Task: estimate the PBE result for K2CuAs (#63) (at 3 GPa).
Answer: mh* (harmonic average over directions) 2.199 m₀